NaCrTiO4 (Pmmn), ion: Na, by: vacancy, directions: 1 / a learned potential (on structures that it relaxed and DFT didn't) / migration barrier for Na by vacancies along the easiest path, by a learned potential 0.11 eV